Calculated properties

- Co2 cluster adsorbed on clean TaC(100), most stable configuration found, no reaction with the surface: r²SCAN+rVV10 (remark: this method missed its lab check; its magnetic state differs between methods; the reference is hcp Co, though this method puts fcc lower) ΔE per atom relative to bulk metal 1.29 eV